DFT results

According to r²SCAN, UMoB4 (Pbam, No. 55) has a ⟨q_Bader⟩(U) of 1.63 e, a ⟨q_Bader⟩(Mo) of 0.72 e and a ⟨q_Bader⟩(B) of -0.59 e.
At the r²SCAN level, Rb2BiF6 (P21/c, No. 14) shows a ⟨q_Bader⟩(Rb) of 0.93 e, a ⟨q_Bader⟩(Bi) of 2.52 e and a ⟨q_Bader⟩(F) of -0.73 e.
According to r²SCAN, ordered LaGe1.5Si0.5 (Fmmm, No. 69) has a ⟨q_Bader⟩(La) of 1.46 e, a ⟨q_Bader⟩(Ge) of -0.78 e and a ⟨q_Bader⟩(Si) of -0.58 e.
At the r²SCAN level, Ca4AgInN2 (Amm2, No. 38) shows a ⟨q_Bader⟩(Ca) of 1.38 e, a ⟨q_Bader⟩(Ag) of -0.83 e, a ⟨q_Bader⟩(In) of -0.66 e and a ⟨q_Bader⟩(N) of -2.01 e.